Simulation summary

harmonic transition-state theory on optB88-vdW//rev-vdW-DF2 run on the reaction Co(tmeda)Cl2* → Co(tmeda)Cl* + Cl* on Si-terminated CoSi2(111) precovered with 8.1 Cl per nm², 1.49 nm² cell, tmeda: tetramethylethylenediamine (remark: the same calculation in rev-vdW-DF2 missed its lab check on clean surfaces' barriers; the surface itself rearranges; the barrier may be far too high, as the path may not begin at the reactant's lowest pose; only an estimate, as no saddle converged; may be too fast, as any rise to the separated fragments isn't counted) finished: log10 of the rate constant of the forward reaction in s⁻¹ at 200 °C = -8.6, log10 of the rate constant of the forward reaction in s⁻¹ at 300 °C = -4.9, log10 of the rate constant of the forward reaction in s⁻¹ at 400 °C = -2.4
HSE06 ΔSCF on r2SCAN+rVV10 geometries run on β-Ga2O3 (010) surface without adsorbates, Mo atom (bonded to 2 O and 2 Cl, and to 2 O of the surface) of intact adsorbed MoO2Cl2, coverage 0.73 per nm² (remark: not checked against measurements; the surface is metastable, as it has a lower form; at best metastable, as a reacted form is lower; less sure, as electrons probably drifted into a level that the hole pulls down; less sure for a transition metal in a compound) finished: Mo 3d5/2 core-level shift relative to Mo bonded to 2 O and 2 Cl in gas-phase MoO2Cl2 = -1.08 eV
DFT (r2SCAN) run on beryllium selenide (BeSe) [F-43m], (110) slab, 18.3 Å slab, relaxed in the 1×1 cell, cut between atomic planes 1.83 Å apart, with Be and Se outermost on both sides, for the Be atom 1.87 Å below the outermost atom finished: vertical shift from the bulk lattice site (positive towards the vacuum) = 0.07 Å, in-plane displacement from the bulk position = 0.01 Å, QTAIM atomic charge = 1.61 e, minimum Be-Se distance = 2.238 Å
DD-PBE0 run on interstitial oxygen in amorphous indium gallium oxide (In:Ga = 1:2) (remark: a learned potential made the glass; not checked against measurements; it may sooner change its charge at some sites; a lower hop is often missed) finished: standard deviation over sites of the lowest single-hop barrier (charge -2, the spare oxide ion moves on) = 0.32 eV